When a neutral Y_Sb center in YPb2SbO6 (space group C2/m) (40-atom simulation cell) is calculated with DFT-r2SCAN, the mean outward displacement of first-shell atoms from the defect site is 0.214 Å and the maximum displacement of a host atom from its unrelaxed position is 0.445 Å. We ran DFT-r2SCAN on a neutral V_O center (next to 2 Cr and 1 Ge) in CrGeO4 (space group I41md) (36-atom simulation cell) and found that its mean outward displacement of first-shell atoms from the defect site is 0.213 Å and its maximum displacement of a host atom from its unrelaxed position is 0.272 Å. We ran vdW-DF2 on Sc3Zr (space group P4/mmm) (remark: doubtful: it includes the strain energy of another functional's geometry) and found that its formation energy from the elements is 0.03 eV per atom. When a neutral V-on-I antisite in NbVI6 (space group P-31m) (24-atom cell) is calculated with HSE06+D3(BJ) (remark: doubtful), the calculated maximum gap around the Fermi energy is 0.884 eV, the calculated occupied-unoccupied gap is 0.884 eV, the net spin magnetization integrated over the cell is 6 μ_B and the largest local spin magnetic moment μ_spin is 2.602 μ_B. We ran DFT-PBEsol on a neutral V_Mn center (site 2 of 2) in Mn3Ge (space group I4/mmm) (Mn-rich limit, 32-atom supercell) and found that its defect formation enthalpy ΔH_f is 1.51 eV. We ran DFT-PBEsol on In substituting for Zn (8-fold site) in Ir2AuZn3 (space group C2/m) (1 in 12) and found that its electronic density of states near the Fermi level (within about 0.4 eV) is 0.252 states/eV per atom. When HfTiAsP(11-20) (space group P-3m1) (7.2 Å slab) is calculated with DFT-PBEsol, the average nearest-neighbour interatomic distance is 2.446 Å, the film thickness measured between the outermost atomic centers is 5.952 Å and the closest atom–atom distance is 2.331 Å. When Ba5SrTi4O14 (space group Amm2) is calculated with DFT-r2SCAN (remark: doubtful), the harmonic mean of the directional hole effective masses is 1.432 m₀.